First-principles data

When TiMnCo2Pt2Al2 in P-4m2 is calculated with r2SCAN, the reflectivity at 450 nm is 54 %, the reflectivity at 550 nm is 53 %, the reflectivity at 633 nm is 50 % and the reflectivity at 650 nm is 49 %.
We ran r2SCAN on the yttrium zinc selenide Y5ZnSe4 in I4/m and found that its reflectivity at 450 nm is 31 %, its reflectivity at 550 nm is 36 %, its reflectivity at 633 nm is 42 % and its reflectivity at 650 nm is 44 %.